Computed values

Calculations on YPd<sub>3</sub>Al<sub>2</sub> (P6/mmm, hexagonal) with PBEsol+DMFT yield a largest screened d-shell local moment in the paramagnetic phase of 0.011 μB, a largest instantaneous d-shell magnetic moment of 0.706 μB and a m*/m<sub>band</sub> of 1.011.